Computed values

orthorhombic Ti2Mo3Si3 (Ibam) | r²SCAN | energy of formation -0.6 eV per atom
cubic LiSr4Nb3O12 (Im-3m) | SCAN (remark: doubtful: it includes the strain energy of another functional's geometry) | energy of formation -3.0 eV per atom
hexagonal Sc3Pd2Al4 (P-6) | r²SCAN | energy of formation -0.8 eV per atom
tetragonal TiRh2Sn (I4/mmm) | GGA-PBEsol | energy of formation -0.8 eV per atom
trigonal CaSn2Te3 (P-3m1) | r²SCAN | energy of formation -0.8 eV per atom
Li2AlGaTe4 (Pc) | PET-OMat-S (machine-learned potential) | energy of formation -0.7 eV per atom
triclinic LaY2Ni2Au2 (P-1) | SCAN+rVV10 (remark: doubtful: it includes the strain energy of another functional's geometry) | energy of formation -0.8 eV per atom
SrCa4Mg (P4/mmm) | r²SCAN | energy of formation 0.0 eV per atom
monoclinic Li2AgAsSeS3 (Cm) | GGA-PBEsol | energy of formation -0.6 eV per atom
trigonal CoAg2Cu3 (P-3m1) | HSE06 (remark: doubtful: it includes the strain energy of another functional's geometry) | energy of formation 0.1 eV per atom
La2Hf3O9 (I23) | OFR2 (remark: doubtful: it includes the strain energy of another functional's geometry) | energy of formation -3.5 eV per atom
monoclinic Bi5SbTe4S5 (Cm) | r2SCAN+D4 (remark: doubtful: it includes the strain energy of another functional's geometry) | energy of formation -0.3 eV per atom